Computed values

Rb2 S1 Te2 Zn2 [No. 12]; r2SCAN + SOC; r2SCAN gap with the coupling 1.76 eV
intermetallic Y$_3$Ag$_2$Ga [No. 164]; r²SCAN; reflectance (450 nm) 42 %; reflectance (550 nm) 45 %; reflectance (633 nm) 47 %; reflectance (650 nm) 48 %
intermetallic YV$_2$Co$_{10}$ [No. 71]; r²SCAN; electrons per atom (filled shells, Y 4d) 2.4; band centre from the Fermi level (filled shells, Y 4d) -2.76 eV; electrons per atom (filled shells, V 3d) 4.0; band centre from the Fermi level (filled shells, V 3d) -2.00 eV; electrons per atom (filled shells, Co 3d) 7.8; band centre from the Fermi level (filled shells, Co 3d) -2.84 eV
intermetallic Fe$_3$Rh [No. 225]; r²SCAN; absorption of a small sphere in water (400 to 700 nm) 14 μm²/μm³; absorption of a small sphere in water (700 to 1350 nm) 4.4 μm²/μm³